First-principles data

r2SCAN+rVV10//rev-vdW-DF2 run on reaction Ru(Me-amd)2(CO)* → Ru(Me-amd)(CO)* + Me-amd* on Ru(0001), Me-amd: N,N'-dimethylacetamidinate (remark: the same calculation in rev-vdW-DF2 missed its lab check) finished: activation barrier from the adsorbed reactant = 0.53 eV
optB88-vdW//rev-vdW-DF2 run on Mo(OH)F4* → MoF4* + OH* on Mo(110) (remark: the same calculation in rev-vdW-DF2 missed its lab check) finished: activation barrier from the adsorbed reactant = 0.11 eV